Formula; System; Theory; Remark; Result
amorphous In-Ga-Zn oxide (In:Ga:Zn = 2:3:1); In atom (bonded to 6 O at 2.06 to 2.37 Å), defect-free, quenched sample 3; r2SCAN; "such values missed their lab check, which had only other elements; a learned potential made the glass; the sign means little, as η is near 1"; "indium-115 quadrupolar coupling C_Q -208 MHz; asymmetry parameter η of the electric field gradient tensor 0.99"
amorphous In-Ga oxide (In:Ga = 3:1); "In atom (bonded to 6 O; 2.64 Å from the defect) at interstitial H (charge -1; as a hydroxyl; nearest metals Ga at 2.3 Å, In at 2.6 Å, In at 2.8 Å, Ga at 3.0 Å and In at 3.3 Å)"; r2SCAN; "such values missed their lab check, which had only other elements; a learned potential made the glass; the structure isn't a minimum in HSE06; it may ionize in a larger cell; metals trap two of the electrons, and in HSE06 such forms are almost never as stable as charge +1; includes a lasting rearrangement of the glass"; "indium-115 quadrupolar coupling C_Q -220 MHz; asymmetry parameter η of the electric field gradient tensor 0.62"
amorphous In-Ga-Zn oxide (In:Ga:Zn = 3:1:1); "In atom (neighbours O at 2.02, 2.08, 2.14 and 2.27 Å; nearest metal In at 3.11 Å; 3.53 Å from the defect) at an O vacancy (charge +2; the missing O was bonded to 2 In and 2 Zn; nearest metals In at 2.0 Å, In at 2.2 Å, Zn at 2.6 Å, Zn at 2.9 Å and Zn at 3.1 Å)"; HSE06 on r2SCAN geometries; "such values missed their lab check, which had only other elements; a learned potential made the glass; includes a lasting rearrangement of the glass; the sign means little, as η is near 1"; "indium-115 quadrupolar coupling C_Q -372 MHz; asymmetry parameter η of the electric field gradient tensor 0.93"
amorphous InGaO_x (In/Ga = 1/2); In atom (bonded to 6 O at 2.14 to 2.42 Å), quenched structure 8, no defects; HSE06 on r2SCAN geometries; "such values missed their lab check, which had only other elements; a learned potential made the glass; the sign means little, as η is near 1"; indium-115 quadrupolar coupling C_Q -178 MHz